Calculated properties

crystal	system	theory	remark	result
α-cristobalite SiO2(101) with 4.9 single silanols per nm²	band of the O-H stretch of OH bonded to Si (the higher in wavenumber of 2 such; one mode per cell) at the reacting site after the step O-SiMe3* + Al2Me6 → O-Al2Me5* + SiMe4 (earlier: SiMe3(NMe2) binds at O-H and loses NMe2 as HNMe2), 1.6 nm² cell	rev-vdW-DF2	such values missed their lab check in r2SCAN+rVV10; the product may have lower forms	harmonic frequency ω 3713 cm-1
amorphous HfO2 with 6.7 OH/nm²	band of the bend of OH bonded to two Hf (the 2nd highest in wavenumber of 4 such; one mode per cell) at the reacting site after the step O-H* + MoO2Cl2 → O-MoO2Cl* + HCl, 1.2 nm² surface cell	GGA-PBEsol	such values missed their lab check in r2SCAN+rVV10; one small patch, and a learned potential made the glass; the product may have lower forms	harmonic frequency ω 788 cm-1
uncovered (110) face of molybdenum	band of the symmetric C-H stretch of CH3 bonded to C (2 modes per cell) at the reacting site after the step Ru(dmbd)(CO)3 → Ru(dmbd)(CO)2* + CO* (dmbd = 2,3-dimethylbutadiene), 1.1 nm² surface cell	GGA-PBEsol	such values missed their lab check in r2SCAN+rVV10; the product may have lower forms	harmonic band position averaged over modes with intensities as weights 2938 cm-1
hexagonal GaN	substitutional P on the N site complexed with interstitial N, charge 0, Cs symmetry, local vibrational mode: the 3rd highest of 4, shared by the defect's N and P, in a phonon gap	PBEsol at r2SCAN's lattice	its lab check passed, but had no case like this	harmonic frequency ω 380 cm-1
otherwise H-saturated Si(001)-2×1 with one Ge surface layer	band of the scissor of SiH2 bonded to two Ge (one mode per cell) at the reacting site before the step SiH2* → Si* + H2(g) (bridging the two atoms of one dimer (Ge and Ge)), 2.4 nm² surface cell	r2SCAN+rVV10	-	harmonic frequency ω 889 cm-1; harmonic band position after H → D exchange 647 cm-1
β-Si3N4(0001) with 6.0 NH2 and 6.0 NH per nm²	band of the wag of NH2 bonded to Hf and Si (the 2nd highest in wavenumber of 3 such; one mode per cell) at the reacting site after the step N-H* + HfCl4 → N-HfCl3* + HCl, 1.5 nm² cell	r2SCAN+rVV10	such values missed their lab check in r2SCAN+rVV10; the product may have lower forms	harmonic frequency ω 904 cm-1
Ru(0001) + 1/4 ML O (hcp hollows, 2×2)	band of the umbrella of CH3 bonded to In (2 modes per cell) at the reacting site after the step InMe3 → InMe2* + Me*, 1.0 nm² surface cell	r2SCAN+rVV10	such values missed their lab check in r2SCAN+rVV10; the product may have lower forms	harmonic band position averaged over modes with intensities as weights 1184 cm-1; harmonic band position after H → D exchange 912 cm-1
pristine AlN(10-10)	band of the antisymmetric Al-N stretch of N bonded to three Al and Si (mixed with the Si-C stretch of CH3 bonded to Al and Si; the lower in wavenumber of 2 such; one mode per cell) at the reacting site after the step SiMe3(NMe2) → SiMe3* + NMe2*, 0.9 nm² surface cell	GGA-PBEsol	the product may have lower forms	harmonic frequency ω 591 cm-1
4H-SiC	substitutional Mg on the Si site complexed with substitutional Sc on the Si site, 4H polytype, charge -1, Cs symmetry, local vibrational mode: the 3rd highest of 3, mostly of atoms other than the defect's Mg, in a phonon gap	RPBE at r2SCAN's lattice	its lab check passed, but had no case like this; the ground state's spin is unsure	harmonic frequency ω 663 cm-1
(OH + H)/Ge(100)-(2×1) with one pair on every dimer and all pairs oriented alike along the row	band of the Ge-O stretch of OH bonded to Ge (2 modes per cell) at the reacting site after the step O-H* + HfCl4 → O-HfCl3* + HCl, 1.3 nm² surface cell	rev-vdW-DF2	the product may have lower forms	harmonic band position averaged over modes with intensities as weights 616 cm-1